DFT results

r²SCAN predicts that Ge$_2$SiC (P3m1, no. 156) has a DOS within ~0.4 eV of E$_F$ of 0.132 states/eV per atom. M05-2X gives SrBiBO4 (C2/m) (on the lattice of BaBiBO4) a calculated minimum vertical band gap of 7.493 eV. HSE06 gives Cu2AlGaS4 (I-4) a calculated minimum vertical band gap of 2.606 eV. HSE06 gives MgGeAs$_2$O$_8$ (C2/m, no. 12) (lattice fixed to that of MgGeP$_2$O$_8$) a calculated minimum vertical band gap of 4.421 eV. r²SCAN gives SrYPb$_4$ (I-4m2, no. 119) a DOS within ~0.2 eV of E$_F$ of 0.514 states/eV per atom. PBEsol predicts that ordered In$_{0.5}$Al$_{0.5}$Sb (P-4m2, no. 115) (-0.8% (001) biaxial strain) (remark: without LO-TO splitting) has a highest optical phonon frequency at Γ of 321 cm^-1. optPBE-vdW gives In4HgSeTe2 (P2/m) (at 1 GPa) a DOS within ~0.2 eV of E$_F$ of 0.402 states/eV per atom. HSE06 gives ScAgCuZn (F-43m, no. 216) a lowest zone-center optical phonon frequency (negative if imaginary) of 95.42 cm^-1.